Computed values

[r2SCAN+rVV10] rutile SnO2(110) fluorinated to a coverage of 9.3 F atoms/nm², top Sn atom (originally bonded to 5 O and 1 F) carrying 1 OCH3 (the surface has 1 F fewer), 1.29 nm² cell (remark: a state may be metastable; sensitive to the slab's thickness): Bader partial charge on the tin atom = 2.58 e, total Bader charge of the ligands = -0.55 e, Δz(Sn), outward positive = 0.04 angstrom, shortest bond distance from the Sn atom to the surface = 2.10 angstrom, no. of Sn-surface bonds left = 5
[r2SCAN+rVV10] 2H-WSe2, tin atom occupying a selenium lattice site: Bader charge on Sn for defect charge state q = +1 = 0.56 e, Bader charge on Sn for defect charge state q = -1 = 0.26 e, Bader charge on Sn for defect charge state q = -2 = 0.14 e
[r2SCAN+rVV10] SnF4 (001) surface, top Sn atom (originally bonded to 6 F) carrying 2 acac (the surface has 2 F fewer), 1.65 nm² cell: Bader partial charge on the tin atom = 2.72 e, total Bader charge of the ligands = -1.07 e, Δz(Sn), outward positive = 1.23 angstrom, shortest bond distance from the Sn atom to the surface = 2.22 angstrom, no. of Sn-surface bonds left = 4
[DFT (r2SCAN)] ZrO2 (space group P4_2/nmc), tin atom occupying a zirconium lattice site: Bader charge on Sn for defect charge state q = 0 = 2.56 e, Bader charge on Sn for defect charge state q = -2 = 1.59 e